Computed values

Crystal	System	Theory	Remark	Result
TiN(111), with a full layer of F in the places of the next N	reaction F* + Hf(NEtMe)4 → NEtMe* + HfF(NEtMe)3 (Hf(NEtMe)4 = tetrakis(ethylmethylamido)hafnium), 0.93 nm² cell	r²SCAN+rVV10	a structure isn't fully relaxed; crowded by its periodic images	Bader charge on the reacting F atom in the transition state -0.78 e; Bader charge on the reacting Hf atom in the transition state 2.46 e; Bader charge on the reacting N atom in the transition state -1.15 e
amorphous HfO2 with 6.7 F per nm²	tetrakis(ethylmethylamido)hafnium adsorbed, 1.19 nm² cell	transition-state theory on HSE06-D3(BJ)//r²SCAN+rVV10	not checked against measurements; crowded by its periodic images; one patch of a glass that a learned potential made; the slab has a lower form	Arrhenius activation energy Ea,des for desorption of the intact molecule, T = 250 °C 2.76 eV; log10 of the first-order rate constant for molecular desorption in s⁻¹ at 150 °C -9.4; log10 of the first-order rate constant for molecular desorption in s⁻¹ at 250 °C -3.1; log10 of the first-order rate constant for molecular desorption in s⁻¹ at 350 °C 1.1; log10 of the first-order rate constant for molecular desorption in s⁻¹ at 450 °C 4.2
amorphous Si3N4, surface groups: 4.3 NH2/nm² + 4.3 NH/nm²	reaction N-H* + Hf(NMe2)4 → N-Hf(NMe2)3* + HNMe2 (Hf(NMe2)4 = tetrakis(dimethylamido)hafnium) at a full inhibitor layer of 1,2-ethanedithiol (bound by ethanedithiol + NH2* → C2H5S2* + NH3; 3.4 per nm²), 1.16 nm² supercell, gas pressure 10 Pa	transition-state theory on HSE06-D3(BJ)//r²SCAN+rVV10	not checked against measurements; an unconfirmed saddle; its edge-sharing tetrahedra may be unusually reactive; one patch of a glass that a learned potential made; the reference layer relaxed to a lower form; the slab has a lower form; with estimated vibrations	log10 k_fwd (k_fwd in s⁻¹, adsorbed reactant) at 250 °C -11.6
bare Cu(111) surface	reaction RuO4 → RuO3* + O* at a full inhibitor layer of 1-octanethiol (bound by OctSH → C8H17S* + ½ H2; 6.1 per nm²), 1.48 nm² supercell	optB88-vdW//r²SCAN+rVV10	not checked against measurements	reaction energy from the separated reactants to the adsorbed products -0.26 eV
W(110) + (2×1)-O(3-fold hollow) at θ = 1/2	reaction Hf(NMe2)4 → C8H23HfN4* + H* (by C-H scission, on the surface's metal atoms; Hf(NMe2)4 = tetrakis(dimethylamido)hafnium) at a full inhibitor layer of aniline (bound by aniline → C6H6N* + ½ H2; 3.5 per nm²), 1.70 nm² supercell, gas pressure 10 Pa	transition-state theory on optB88-vdW//r²SCAN+rVV10	not checked against measurements; a product has no bond to the surface, and might desorb; with estimated vibrations	log10 of the reverse rate constant in s⁻¹ at 250 °C 2.2
non-crystalline Al2O3 with 7.2 surface OH groups per square nanometer	reaction O-H* + InCp → O-In* + CpH (InCp = (cyclopentadienyl)indium) at a full inhibitor layer of aniline (bound by aniline + OH* → C6H6N* + H2O; 4.5 per nm²), less one molecule per cell,, 1.11 nm² supercell, gas pressure 10 Pa	transition-state theory on optB88-vdW//r²SCAN+rVV10	not checked against measurements; one patch of a glass that a learned potential made; the slab has a lower form; with estimated vibrations	activation energy of the reaction from the adsorbed state, from the local Arrhenius slope at 250 °C 0.78 eV; log10 k_fwd (k_fwd in s⁻¹, adsorbed reactant) at 250 °C 4.8; log10 of the reverse rate constant in s⁻¹ at 250 °C 0.2; common logarithm of k_des in s⁻¹ for the volatile product at 250 °C 12.8; log10 of the reaction probability per surface collision at 250 °C -7.1
bare Ru(0001) surface	H2O adsorbed on a full inhibitor layer of 1-hexyne (bound by BuCCH → C6H9* + ½ H2; 6.3 per nm²), 1.57 nm² supercell, gas pressure 10 Pa	transition-state theory on rev-vdW-DF2//r²SCAN+rVV10	r2SCAN+rVV10 missed its lab check on layers' densities and losses	log10 θ_mol,eq (fractional, non-reactive) at 250 °C -8.3
Si(100)-(2×1), with one OH and one H on each dimer, and every OH on the same side of the row	reaction Ru(tmm)(CO)3 → Ru(tmm)(CO)2* + CO (Ru(tmm)(CO)3 = tricarbonyl(trimethylenemethane)ruthenium), 1.18 nm² cell	ωB97M-V//r²SCAN+rVV10	r2SCAN+rVV10 missed its lab check on barriers	activation energy from the adsorbed state 1.70 eV; transition-state energy referenced to the reactants at infinite separation 1.10 eV
amorphous MoO3 with 4.1 OH per nm² (a model of molybdenum's native oxide), carrying the product of O-H* + MoCl5 → O-MoCl4* + HCl (with that O pulled off the surface)	reaction MoOCl4* + H2 → MoHOCl3* + HCl, 1.46 nm² supercell	r²SCAN+rVV10	not checked against measurements; one patch of a glass that a learned potential made; the precursor's own reaction is doubtful	overall reaction energy, separated reactants to separated products 0.82 eV
bare Ta(110) surface	reaction [C6H5N]H* + HfCl4 → [C6H5N]HfCl3* + HCl at a full inhibitor layer of aniline (bound by aniline → C6H6N* + ½ H2; 2.4 per nm²), 1.23 nm² supercell	r²SCAN+rVV10	-	reacting H-Cl distance at the transition state 1.35 Å; reacting Hf-N distance at the transition state 2.20 Å; reacting N-H distance at the transition state 1.97 Å; reacting Hf-Cl distance at the transition state 3.02 Å
OH-terminated wurtzite ZnO(0001) with a bridging hydroxyl density of 5.6 nm⁻²	reaction O-[C3H9Si]* + Hf(NMe2)4 → O-Hf(NMe2)3* + [C3H9Si]NMe2 (Hf(NMe2)4 = tetrakis(dimethylamido)hafnium) at a full inhibitor layer of (dimethylamino)trimethylsilane (bound by SiMe3(NMe2) + H* → SiC3H9* + C2H7N; 2.8 per nm²), less one molecule per cell,, 1.44 nm² supercell	r²SCAN+rVV10	not checked against measurements; the polar slab has an unscreened field	reaction energy from the separated reactants to the adsorbed products -0.70 eV; overall reaction energy, separated reactants to separated products -1.28 eV
OH-terminated disordered RuO2 layer on Ru(0001) at 3.8 OH/nm², modelling native ruthenium oxide	reaction [C4H11O3P]* + Ru(tmm)(CO)3 → [C4H11O3P]Ru(tmm)(CO)2* + CO (Ru(tmm)(CO)3 = tricarbonyl(trimethylenemethane)ruthenium) at a full inhibitor layer of butylphosphonic acid (bound by BuPO3H2 + OH* → PC4H10O3* + H2O; 3.8 per nm²), less one molecule per cell,, 1.57 nm² supercell	rev-vdW-DF2//r²SCAN+rVV10	not checked against measurements; an unconfirmed saddle; its electronic state is in doubt; one patch of a glass that a learned potential made; the reference layer relaxed to a lower form	transition-state energy referenced to the reactants at infinite separation 1.39 eV; activation energy from the adsorbed state 1.89 eV
hydroxylated monoclinic ZrO2(-111), with 4.5 bridging OH per nm², carrying the product of Ru(C6H6)(chd) → Ru(C6H6)* + chd	reaction Ru(C6H6)* + H2 → RuH(C6H6·H)*, 1.33 nm² supercell, gas pressure 10 Pa	transition-state theory on optB88-vdW//r²SCAN+rVV10	not checked against measurements; a lower path may exist; the path runs on past a lower product; with estimated vibrations	log10 of the reverse rate constant in s⁻¹ at 250 °C 11.0
bare Mo(110) surface	MoCl5 adsorbed on a full inhibitor layer of hexanethiol (bound by HexSH → C6H13S* + ½ H2; 5.9 per nm²), less one molecule per cell,, 1.54 nm² supercell, gas pressure 10 Pa	transition-state theory on rev-vdW-DF2//r²SCAN+rVV10	not checked against measurements; it binds more strongly between the inhibitors; the adsorbed precursor is ionized, so this holds only at about one per cell; the reference layer relaxed to a lower form; with estimated vibrations	log10 θ_mol,eq (fractional, non-reactive) at 400 °C -3.1
Si0.5Ge0.5(100) surface with each dimer's Si bearing OH and its Ge bearing H, on alternate sides of the dimer row	reaction HfCl4 → HfCl3* + Cl* (opening one of the surface's Si-Si bonds), 1.22 nm² supercell, gas pressure 10 Pa	transition-state theory on HSE06-D3(BJ)//r²SCAN+rVV10	r2SCAN+rVV10 missed its lab check on sticking probabilities; a lower path may exist; one random arrangement of the alloy; the product can fall back, so it assumes a further step that takes 1 s; with estimated vibrations	log10 of the net rate per site in s⁻¹ at 150 °C, for this reaction in the absence of competing ones -29.7; log10 of the net rate per site in s⁻¹ at 250 °C, for this reaction in the absence of competing ones -25.1; log10 of the net rate per site in s⁻¹ at 350 °C, for this reaction in the absence of competing ones -23.2; log10 of the net rate per site in s⁻¹ at 450 °C, for this reaction in the absence of competing ones -21.9
bare NiSi(010), in the setting Pnma, whose b is the shortest axis	reaction Ru(dmbd)(CO)3 → C9H9O3Ru* + H* (by C-H scission; Ru(dmbd)(CO)3 = tricarbonyl(2,3-dimethylbutadiene)ruthenium), 1.13 nm² cell	rev-vdW-DF2//r²SCAN+rVV10	not checked against measurements; the slab has a lower form	reaction energy from the separated reactants to the adsorbed products, with the surface annealed -1.49 eV
amorphous SiO2 with 4.1 OH per nm²	reaction [C6H5O]* + Ru(EtCp)2 → EtCp* + [C6H5O]Ru(EtCp) (Ru(EtCp)2 = bis(ethylcyclopentadienyl)ruthenium) at a full inhibitor layer of phenol (bound by phenol + OH* → C6H5O* + H2O; 4.1 per nm²), less one molecule per cell,, 1.45 nm² cell, gas at 10 Pa	transition-state theory on HSE06-D3(BJ)//r²SCAN+rVV10	not checked against measurements; from a constrained structure, not a true saddle; one patch of a glass that a learned potential made; the final products' energy is unknown; the slab has a lower form; with estimated vibrations	log10 of the net rate per site in s⁻¹ at 150 °C, for this reaction in the absence of competing ones -52.8; log10 of the net rate per site in s⁻¹ at 250 °C, for this reaction in the absence of competing ones -43.4; log10 of the net rate per site in s⁻¹ at 350 °C, for this reaction in the absence of competing ones -36.9
non-crystalline TiO2 with 4.1 surface OH groups per square nanometer	TiCl4 adsorbed on a full inhibitor layer of (dimethylamino)trimethylsilane (bound by SiMe3(NMe2) + H* → SiC3H9* + C2H7N; 3.4 per nm²), 1.46 nm² supercell	r²SCAN+rVV10	one patch of a glass that a learned potential made	nearest-neighbour distance from the molecule's Cl to surface Ti 2.54 Å; nearest-neighbour distance from the molecule's Ti to surface O 1.99 Å; h(Ti) of the precursor above the uppermost heavy atom of the unperturbed layer -3.3 Å; net QTAIM (Bader) charge of the adsorbed species -0.19 e
distorted bare cubic TaN(100) surface	reaction Hf(OiPr)4 → C12H27HfO4* + H* (by C-H scission, with the H going to the surface's N; Hf(OiPr)4 = tetraisopropoxohafnium), 1.54 nm² supercell, gas pressure 10 Pa	transition-state theory on rev-vdW-DF2//r²SCAN+rVV10	this method missed its lab check on sticking probabilities; a structure isn't fully relaxed; its electronic state is in doubt; the ideal slab's distortion is peculiar to this cell; the product can fall back, so it assumes a further step that takes 1 s; with estimated vibrations	log10 of the net rate per site in s⁻¹ at 150 °C, for this reaction in the absence of competing ones -9.8; log10 of the net rate per site in s⁻¹ at 250 °C, for this reaction in the absence of competing ones -8.1; log10 of the net rate per site in s⁻¹ at 350 °C, for this reaction in the absence of competing ones -6.9; log10 of the net rate per site in s⁻¹ at 450 °C, for this reaction in the absence of competing ones -6.1